{"formula": "HfWN2", "sg": "P-6m2", "case": "(11-20) surface, 8.8 Å film", "xc": "PET-OMat-S (machine-learned potential)", "surface energy [J/m2]": 1.97}